DFT results

InGaZnO4 (amorphous, low density, 5.53 g/cm³), O atom (of those within 4 Å) whose 1s level changes most at an O vacancy (charge 0) | HSE06 on r²SCAN geometries (remark: such values missed their lab check; a learned potential made the glass; some sites may ionize in a larger cell; some sites include a lasting rearrangement of the glass) | size of the quadrupole coupling C_Q of ¹⁷O (mean over 31 sites): 4.55 MHz | size of the quadrupole coupling C_Q of ¹⁷O (lowest of 31 sites): 2.16 MHz | size of the quadrupole coupling C_Q of ¹⁷O (highest of 31 sites): 6.45 MHz | scatter (1σ) of the size of the quadrupole coupling C_Q of ¹⁷O (over 31 sites): 0.99 MHz | size of the quadrupole coupling C_Q of ¹⁷O (mean over the 5 sites where it's bonded to 2 Ga and 1 Zn): 5.18 MHz | size of the quadrupole coupling C_Q of ¹⁷O (mean over the 4 sites where it's bonded to 2 In and 1 Ga): 4.88 MHz